Ca<sub>2</sub>SnO<sub>4</sub>(111) (Pbam, no. 55)
functional: band alignment in G0W0 (on r²SCAN's bands)
ionisation energy by G0W0: 6.92 eV
electron affinity by G0W0 at the most stable face: 1.70 eV

AlV3O9 (C2/c), (10-1) surface
functional: band alignment in G0W0 (on r²SCAN's bands)
remark: from the mean of two faces 0.4 eV apart; about 1.1 eV less on a face of like energy
ionisation energy by G0W0: 10.54 eV
electron affinity by G0W0 at the most stable face: 5.98 eV

BaZr(BO<sub>3</sub>)<sub>2</sub>(01-18) (R-3c, no. 167)
functional: G0W0 from r²SCAN, with the vacuum from r²SCAN
ionisation energy by G0W0: 8.03 eV
electron affinity by G0W0: 0.89 eV

ScAsTe(101) (Pnma, no. 62)
functional: band alignment in G0W0 (on r²SCAN's bands)
ionisation energy by G0W0: 4.74 eV
electron affinity by G0W0 at the most stable face: 4.13 eV

Bi<sub>2</sub>GeO<sub>5</sub>(310) (Cmc2<sub>1</sub>, no. 36)
functional: band alignment in G0W0 (on r²SCAN's bands)
ionisation energy by G0W0: 7.75 eV
electron affinity by G0W0 at the most stable face: 3.61 eV

Ga<sub>4</sub>GeSb<sub>2</sub>Te(102) (I-42m, no. 121)
functional: band alignment in G0W0 (on r²SCAN's bands)
ionisation energy by G0W0: 5.26 eV
electron affinity by G0W0: 4.34 eV
margin for making hydrogen at pH 7 by G0W0: -0.32 eV
margin for making oxygen at pH 7 by G0W0: 0.00 eV
limiting margin for splitting neutral water by G0W0 at the most stable face: -0.32 eV

olivine-type Ca<sub>2</sub>GeO<sub>4</sub>(010)
functional: band alignment in G0W0 (on r²SCAN's bands)
ionisation energy by G0W0: 7.58 eV
electron affinity by G0W0: 1.05 eV

Ag(C<sub>5</sub>H<sub>5</sub>N)(SCN) (P2<sub>1</sub>2<sub>1</sub>2<sub>1</sub>, no. 19), (101) face
functional: band alignment in G0W0 (on r²SCAN's bands)
remark: about 1.2 eV less on a face of like energy
ionisation energy by G0W0: 6.50 eV
electron affinity by G0W0 at the most stable face: 1.79 eV

Bi<sub>2</sub>Te<sub>3</sub>(0001) (R-3m, no. 166)
functional: band alignment in G0W0 (on r²SCAN's bands)
ionisation energy by G0W0: 5.66 eV
electron affinity by G0W0: 4.77 eV
experiment: Bi2Te3 (R-3m): ionisation energy = 5.3 eV (photoemission threshold), electron affinity = 5.2 eV

La<sub>2</sub>OSe<sub>2</sub>(100) (P2<sub>1</sub>/c, no. 14)
functional: G0W0 from r²SCAN, with the vacuum from r²SCAN
remark: about 0.5 eV more on a face of like energy; a learned potential puts a cut that couldn't be used 0.08 J/m² lower
ionisation energy by G0W0: 5.84 eV
electron affinity by G0W0: 2.23 eV

MgGa<sub>2</sub>GeN<sub>4</sub>(010) (Pmn2<sub>1</sub>, no. 31)
functional: G0W0 from r²SCAN, with the vacuum from r²SCAN
ionisation energy by G0W0: 7.25 eV
electron affinity by G0W0: 3.26 eV

Al<sub>2</sub>GeSe(110) (I-42d, no. 122)
functional: band alignment in G0W0 (on r²SCAN's bands)
ionisation energy by G0W0: 6.00 eV
electron affinity by G0W0: 3.90 eV
margin for making hydrogen at pH 7 by G0W0: 0.13 eV
margin for making oxygen at pH 7 by G0W0: 0.74 eV
limiting margin for splitting neutral water by G0W0 at the most stable face: 0.13 eV

berlinite (AlPO<sub>4</sub>) (P3<sub>1</sub>21, no. 152), (01-12) face
functional: band alignment in G0W0 (on r²SCAN's bands)
ionisation energy by G0W0: 10.56 eV
electron affinity by G0W0 at the most stable face: 0.79 eV

Mg<sub>2</sub>HgCdSe<sub>4</sub>(110) (I-4, no. 82)
functional: band alignment in G0W0 (on r²SCAN's bands)
ionisation energy by G0W0: 7.14 eV
electron affinity by G0W0 at the most stable face: 4.64 eV

Cd<sub>2</sub>GeO<sub>4</sub>(100) (Pnma, no. 62), atoms: as cut
functional: band alignment in G0W0 (on r²SCAN's bands)
ionisation energy by G0W0: 7.37 eV
electron affinity by G0W0: 3.75 eV

Bi<sub>2</sub>(SeO<sub>3</sub>)<sub>2</sub>(SeO<sub>4</sub>) (C2/c, no. 15), (110) face
functional: band alignment in G0W0 (on r²SCAN's bands)
ionisation energy by G0W0: 8.50 eV
electron affinity by G0W0: 2.78 eV

TlBiO3 (Pna21), (110) surface
functional: band alignment in G0W0 (on r²SCAN's bands)
ionisation energy by G0W0: 6.29 eV
electron affinity by G0W0: 3.96 eV

CdGa<sub>4</sub>Sb<sub>4</sub>Se(11-4) (Cm, no. 8)
functional: band alignment in G0W0 (on r²SCAN's bands)
ionisation energy by G0W0: 5.33 eV
electron affinity by G0W0 at the most stable face: 4.53 eV

Bi3W2SbO12 (P1), (110) surface
functional: band alignment in G0W0 (on r²SCAN's bands)
remark: a learned potential puts a cut that couldn't be used 0.09 J/m² lower
ionisation energy by G0W0: 7.04 eV
electron affinity by G0W0: 3.90 eV
barrier for holes from GaAs by G0W0 at the most stable face: 1.31 eV
limiting barrier from GaAs by G0W0: 0.27 eV
barrier for electrons from GaAs by G0W0 at the most stable face: 0.27 eV

InNbO<sub>4</sub>(010) (P2/c, no. 13)
functional: band alignment in G0W0 (on r²SCAN's bands)
ionisation energy by G0W0: 8.22 eV
electron affinity by G0W0 at the most stable face: 3.13 eV

Cd<sub>2</sub>OS(100) (Pna2<sub>1</sub>, no. 33)
functional: band alignment in G0W0 (on r²SCAN's bands)
ionisation energy by G0W0: 7.23 eV
electron affinity by G0W0 at the most stable face: 5.52 eV

LiGe<sub>2</sub>N<sub>3</sub>(110) (Cmc2<sub>1</sub>, no. 36)
functional: band alignment in G0W0 (on r²SCAN's bands)
remark: about 0.4 eV more on a face of like energy
ionisation energy by G0W0: 7.12 eV
electron affinity by G0W0: 2.30 eV

Be<sub>2</sub>TeSe(100) (P-4m2, no. 115)
functional: band alignment in G0W0 (on r²SCAN's bands)
ionisation energy by G0W0: 6.62 eV

BiO<sub>2</sub>(100) (C2/c, no. 15), against: InP
functional: band alignment in G0W0 (on r²SCAN's bands)
ionisation energy by G0W0: 6.36 eV
electron affinity by G0W0: 4.21 eV
barrier for electrons from InP by G0W0: 0.33 eV
barrier for holes from InP by G0W0: 0.37 eV
limiting barrier from InP by G0W0: 0.33 eV

AsSe2 (C2), (001) surface
functional: band alignment in G0W0 (on r²SCAN's bands)
ionisation energy by G0W0: 5.55 eV
electron affinity by G0W0: 4.33 eV
margin for making hydrogen at pH 7 by G0W0: -0.31 eV
margin for making oxygen at pH 7 by G0W0: 0.30 eV
limiting margin for splitting neutral water by G0W0 at the most stable face: -0.31 eV

Zr<sub>3</sub>GeO<sub>8</sub>(001) (I-42m, no. 121)
functional: band alignment in G0W0 (on r²SCAN's bands)
ionisation energy by G0W0: 9.05 eV
electron affinity by G0W0: 2.89 eV

MgCd3Se4 (P-43m), (110) surface
functional: band alignment in G0W0 (on r²SCAN's bands)
ionisation energy by G0W0: 7.11 eV

Ruddlesden-Popper Ba<sub>2</sub>ZrO<sub>4</sub>(001) (I4/mmm, no. 139)
functional: band alignment in G0W0 (on r²SCAN's bands)
ionisation energy by G0W0: 5.15 eV
electron affinity by G0W0 at the most stable face: -0.06 eV

Ge<sub>2</sub>As<sub>2</sub>Se<sub>5</sub>(0001) (P-3m1, no. 164)
functional: band alignment in G0W0 (on r²SCAN's bands)
ionisation energy by G0W0: 5.46 eV
electron affinity by G0W0: 4.78 eV
margin for making hydrogen at pH 7 by G0W0: -0.76 eV
margin for making oxygen at pH 7 by G0W0: 0.20 eV
limiting margin for splitting neutral water by G0W0 at the most stable face: -0.76 eV

CsHoCdTe<sub>3</sub>(010) (Cmcm, no. 63)
functional: band alignment in G0W0 (on r²SCAN's bands)
remark: 4f levels left out
ionisation energy by G0W0: 3.72 eV
electron affinity by G0W0 at the most stable face: 0.83 eV

Na<sub>2</sub>SiAs<sub>2</sub>(010) (Ibam, no. 72), atoms: as cut
functional: band alignment in G0W0 (on r²SCAN's bands)
ionisation energy by G0W0: 4.28 eV
electron affinity by G0W0: 2.57 eV